First-principles data

## Sr3Bi2Se6 [R-3m], neutral Se vacancy (next to 3 Bi and 3 Sr), 33-atom cell, from the pure elements
rVV10 results
defect formation energy: 2.76 eV

## CoNi7 intermetallic [Fm-3m], neutral Ni vacancy (next to 12 Ni), Ni-rich environment, 32 atoms per supercell
GAM results
remark: doubtful: it includes the strain energy of another functional's geometry
defect formation energy: 1.97 eV

## Zr3Ta2AlC2 (zirconium tantalum aluminum carbide) [P3m1], neutral Ta vacancy (site 1 of 2), 32-atom supercell, referenced to the pure elements
PET-OMat-S (machine-learned potential) results
defect formation energy: 3.49 eV

## LaV2Si2C [P4/mmm], neutral Si self-interstitial, 24-atom supercell, referenced to the pure elements
HSE06 results
remark: doubtful: it includes the strain energy of another functional's geometry
defect formation energy: 4.69 eV

## MgY2HfO6 (magnesium yttrium hafnium oxide) [R3], neutral Mg vacancy, 40-atom supercell, referenced to the pure elements
r2SCAN+D3(BJ) results
remark: doubtful: the cell isn't fully relaxed
defect formation energy: 9.94 eV

## Sr3Al2Hf3O12 (strontium aluminum hafnium oxide) [R3], neutral Hf on the Al site (site 2 of 2), 40-atom supercell, referenced to the pure elements
r2SCAN+D3(BJ)-ATM results
remark: doubtful: it includes the strain energy of another functional's geometry
defect formation energy: 0.59 eV

## Zr2Sb (zirconium antimonide) [I4/mmm], neutral Sb vacancy, Zr-rich environment, 30 atoms per supercell
GAM results
remark: doubtful: it includes the strain energy of another functional's geometry
defect formation energy: 2.96 eV

## InGa3Al3As7 (indium gallium aluminum arsenide) [R3m], neutral In on the Ga site (site 1 of 3), 42-atom supercell, referenced to the pure elements
r2SCAN+D3(BJ) results
remark: doubtful: it includes the strain energy of another functional's geometry
defect formation energy: 0.14 eV